First-principles data

DFT-PBEsol gives AgCuIn4 [P4/mmm] a lowest zone-centre optic mode frequency (negative when imaginary) of 69.51 1/cm.
SevenNet-l3i5+D3(BJ) (machine-learned potential) gives SO3 [P21/c] (+2.25% biaxial strain in the (001) plane) a lowest zone-centre optic mode frequency (negative when imaginary) of 34.23 1/cm.
DFT-r2SCAN predicts that Co2Ta3W [Fmm2] (-1.5% biaxial strain parallel to (001)) has a lowest zone-centre optic mode frequency (negative when imaginary) of 92.73 1/cm.
PET-MAD-S 1.6 (machine-learned potential) predicts that Al2C4Ta3Ti3 [P-3m1] has a lowest zone-centre optic mode frequency (negative when imaginary) of 66.16 1/cm.
DFT-PBEsol predicts that Pt2AgGa [I4/mmm] has a lowest zone-centre optic mode frequency (negative when imaginary) of 94.05 1/cm.
DFT-r2SCAN predicts that MoO4Sn [P213] (+3% biaxial (001) strain at constant perpendicular cell length) has a lowest zone-centre optic mode frequency (negative when imaginary) of 40.31 1/cm, an average high-frequency dielectric constant of 4.086 and an isotropically averaged refractive index n(λ → ∞) of 2.022.
DFT-PBEsol predicts that La3MgY2 [P4/mmm] (+1.5% strain applied along the [110] axis) has a lowest zone-centre optic mode frequency (negative when imaginary) of 50.78 1/cm.
DFT-r2SCAN predicts that Cd3S3SeZn [P3m1] has a lowest zone-centre optic mode frequency (negative when imaginary) of 29.75 1/cm, a Tr(κ_L)/3 at 300 K of 5.137 W/mK, a lattice thermal conductivity perpendicular to the c axis at 300 K of 5.542 W/mK, a c-axis component of the lattice thermal conductivity tensor at 300 K of 4.327 W/mK and an average lattice thermal conductivity of the isotopically pure crystal at 300 K of 5.262 W/mK.
MACE-MPA-0 (machine-learned potential) predicts that Au2In2SbSn [P-4m2] has a lowest zone-centre optic mode frequency (negative when imaginary) of 37.93 1/cm.
DFT-PBEsol gives B2In2P3Sb [R3m] a lowest zone-centre optic mode frequency (negative when imaginary) of 40.86 1/cm.
PET-MAD-S 1.6 (machine-learned potential) predicts that Fr5CuO2Te [P4/mmm] has a lowest zone-centre optic mode frequency (negative when imaginary) of 17.15 1/cm.
DFT-HSE06 gives CuHf2NZr [P4/mmm] a lowest zone-centre optic mode frequency (negative when imaginary) of 93.93 1/cm.